Calculated properties

Task: estimate the HISS result for a (100) slab of RbLiBr2 in Immm, orthorhombic (4.3 Å slab).
Answer: VBM depth below vacuum 7.4 eV

Task: estimate the r2SCAN meta-GGA result for a (110) slab of RbAg3Te2 in C2/m, monoclinic (4.3 Å slab).
Answer: VBM depth below vacuum 4.5 eV

Q: What does rMS-RPBEl give for a (11-20) slab of GaAl2B2As5 in R3m, rhombohedral (7.5 Å slab)?
A: The VBM depth below vacuum is 5.1 eV.

Q: What does HSE06 hybrid DFT give for a (100) slab of NaMg2AlS4 in I-42m, tetragonal (12.0 Å slab)?
A: The VBM depth below vacuum is 6.7 eV.

Q: What does AM05 give for a (110) slab of HgZnSSe in P2221, orthorhombic (16.3 Å slab)?
A: The VBM depth below vacuum is 5.5 eV.

Q: What does HISS give for the (010) surface of BaPdCl4 in Pbcn (12.4 Å film)?
A: The VBM depth below vacuum is 7.6 eV.

Q: What does r2SCAN meta-GGA give for a neutral S monovacancy (V_S) (next to 2 Mn and 1 Ti) in a sheet of TiMn2S6 (27 atoms per supercell) (remark: doubtful)?
A: The VBM depth below vacuum is 5.5 eV.

Task: estimate the AM05 result for the (010) surface of Y2Te3 in Fddd (12.1 Å film).
Answer: VBM depth below vacuum 4.8 eV

Q: What does SCAN+rVV10 give for a (010) slab of YAsS in Pnma, orthorhombic (3.8 Å slab)?
A: The VBM depth below vacuum is 5.4 eV.

Q: What does rVV10 give for a 2D form of GeRhTe3 in R-3, rhombohedral (layer count 1)?
A: The VBM depth below vacuum is 5.0 eV.

Q: What does rev-vdW-DF2 give for a 2D form of CoCl3 in R-3, rhombohedral (2L)?
A: The VBM depth below vacuum is 6.7 eV.

Q: What does r2SCAN meta-GGA give for a (100) slab of GeSi3 in P-4m2, tetragonal (slab thickness 13.6 Å, H-passivated)?
A: The VBM depth below vacuum is 4.7 eV.

Q: What does optB88-vdW give for the (11-20) surface of BaSrNCl in R3m (15.7 Å film)?
A: The VBM depth below vacuum is 2.8 eV.

Q: What does DFT (PBEsol) give for a (001) slab of NaRuBi2O6 in P21/c, monoclinic (4.0 Å slab) (remark: not the ground state)?
A: The VBM depth below vacuum is 4.1 eV.

Task: estimate the HSE06 hybrid DFT result for a (010) slab of Mg6S5Se in C2/m, monoclinic (5.5 Å slab).
Answer: VBM depth below vacuum 5.2 eV

Q: What does N12 give for a (11-20) slab of Ti2Ru3Sb2 in R3m, rhombohedral (10.9 Å slab)?
A: The VBM depth below vacuum is 3.7 eV.

Q: What does SCAN+rVV10 give for the (11-20) surface of MgSn4Te5 in R-3m (8.8 Å film)?
A: The VBM depth below vacuum is 5.0 eV.

Task: estimate the r2SCAN+D3(BJ) result for a sheet of AlPSe3 in R3 (1 layer) (remark: doubtful).
Answer: VBM depth below vacuum 4.7 eV

Task: estimate the DFT (PBEsol) result for a (11-20) slab of Y2ScN3 in P-3m1, trigonal (6.7 Å slab).
Answer: VBM depth below vacuum 3.0 eV

Task: estimate the DFT (PBEsol) result for a (100) slab of Ba2InO3Br in P4/nmm, tetragonal (10.6 Å slab).
Answer: VBM depth below vacuum 4.7 eV

Task: estimate the HSE06 hybrid DFT result for a (001) film of RbTiSe2 (about 8 Å thick (on the ordered crystal's own axes)).
Answer: VBM depth below vacuum 4.9 eV

Task: estimate the r2SCAN meta-GGA result for a (100) slab of tetragonal Cu2CdGeSe4 (14.3 Å slab).
Answer: VBM depth below vacuum 5.8 eV

Task: estimate the DFT (PBEsol) result for a (11-20) slab of RbK2Bi in P-6m2, hexagonal (6.2 Å slab).
Answer: VBM depth below vacuum 2.1 eV

Task: estimate the r2SCAN meta-GGA result for a (100) slab of Cu2InAlS2Se2 in C2, monoclinic (8.3 Å slab).
Answer: VBM depth below vacuum 5.0 eV